DFT results

[GGA-PBEsol] Mg3Cd2O5 in Immm: hole effective mass (harmonic mean over directions) = 1.504 m_e
[GGA-PBEsol] VTiO4 in I-4m2, tetragonal, Imm2 before geometry optimization: density of states within about 0.2 eV of the Fermi energy = 0.515 states/eV per atom, spin polarisation in the vicinity of the Fermi level = 88.83 %, maximum atom-resolved spin moment = 0.719 μ_B, ΔE relative to Pmn21 = -36.50 meV/atom
[GGA-PBEsol] CoFeO2 in P-3m1, trigonal: enthalpy of formation = -0.74 eV/atom
[mBJ] HfCdMgGeO6 in R3, rhombohedral: hole effective mass (harmonic mean over directions) = 2.056 m_e
[GGA-PBE] Au3CsO2 in P-3m1, trigonal, -2.25% isotropic strain within the (10-10) plane: a = 6.250 Å, c lattice constant = 5.136 Å, D_calc = 7.403 g/cm3, mean nearest-neighbour (NN) spacing = 2.332 Å, distance from oxygen to the closest atom in its first coordination shell = 2.037 Å, largest O–ligand distance in the first coordination shell = 2.044 Å
[rigid-ion Morse (force field)] Zr3GeO8 in I-42m, tetragonal, (001)-plane biaxial strain: +1.6%, cell clamped out of plane: strain-induced change in total energy = 11.24 meV/atom, average in-plane normal stress (+ tensile, − compressive) = 9.769 GPa
[LAK] GeSSe, sheet, +1.5% biaxial strain in its plane (remark: doubtful): conduction band minimum below the vacuum level = 5.90 eV
[GGA-PBE] 19H-silicon carbide in P3m1, trigonal: calculated VBM–CBM gap = 1.96 eV [observed: SiC (6H, P63mc): band gap 3.02 eV (298 K)]
[GGA-PBEsol] MoNbSi2 in R-3m, on the lattice of TaNbSi2: density of states within about 0.2 eV of the Fermi energy = 0.927 states/eV per atom, ⟨v_F⟩ = 3.767 10⁵ m/s
[PET-OMat-S (machine-learned potential)] Zn2CdCuO4 in P3m1, trigonal: V/N = 13.3 Å³/atom
[GGA-PBE] Pb2Fe3Mn3 in P-6m2, hexagonal: density of states within about 0.2 eV of the Fermi energy = 0.761 states/eV per atom, spin polarisation in the vicinity of the Fermi level = 22.70 %, maximum atom-resolved spin moment = 1.985 μ_B
[LAK] ZrO2 in P42/nmc, +1% uniaxial strain along [001] (remark: doubtful): hole effective mass (harmonic mean over directions) = 1.374 m_e